Calculated properties

We ran r²SCAN+D3(BJ)-ATM on a neutral P vacancy (site 3 of 5) in InGa3AlP5 (R3m) (40-atom cell) and found that its largest atomic spin magnetic moment is 0.064 Bohr magnetons. We ran MACE-MPA-0 (machine-learned potential) on C8 Rb1 (P6/mmm) and found that its c44 is 3.91 GPa. We ran PET-MAD-S 1.6+D3(BJ) (machine-learned potential) on Bi4Se3Te3 (C2/m) and found that its formation enthalpy is -0.36 eV atom⁻¹. When Ru3 Si2 V1 Zr3 (P-62m) is calculated with PW91, the density of states within about 0.4 eV of the Fermi energy is 0.635 states/eV per atom. We ran GGA-PBEsol on neutral Sb on the Mg site in trirutile MgSb2O6 (36-atom supercell, elemental reference states) (remark: doubtful) and found that its formation energy E_f is 6.31 eV. We ran GGA-PBEsol on Co2 Mn1 (P-3m1) (remark: doubtful: it includes the strain energy of another functional's geometry) and found that its formation enthalpy is 0.08 eV atom⁻¹. When Ge2Si3C3Sn2 (R3m) is calculated with GGA-PBEsol, the formation enthalpy is 0.49 eV atom⁻¹. When Pd5Pt3 (I4/mmm) is calculated with PET-OMat-S (machine-learned potential), the average volume per atom is 15.3 Å³ per atom.